Simulation summary

Calculations on SrMg₂V₂O₈ (space group I4₁cd) with r2SCAN shifted to the HSE06 gap yield a zero-frequency electronic refractive index of 1.96, an ε_∞ of 3.84, a real part of the complex refractive index at 589 nm of 2.01, a Δn (long-wavelength limit) of 0.041, a 589 nm birefringence of 0.044 and an Abbe number V_d of 29.